An In atom (neighbours O at 2.07, 2.10, 2.12, 2.13 and 2.14 Å; nearest metal Ga at 3.30 Å; 3.12 Å from the defect) at an O vacancy with one H 2.2 Å away (charge 0; as H on metal; the missing O was bonded to 3 Ga; the metals nearest to the vacant site are Ga at 1.6 Å, Ga at 1.7 Å, Ga at 2.4 Å, Ga at 3.7 Å and Ga at 3.7 Å) in amorphous mixed oxide of indium, gallium and zinc in the atomic proportions 1:4:1 was studied in LAK on r2SCAN geometries (remark: a learned potential made the glass; this form is never the stable one in HSE06), where its s-orbital spin population in the atom's PAW sphere equals -0.001 electrons, its p spin population ρ$_{p}$ inside the atom's PAW sphere equals 0.000 electrons and its d-projected spin population within the atomic PAW sphere equals 0.001 electrons.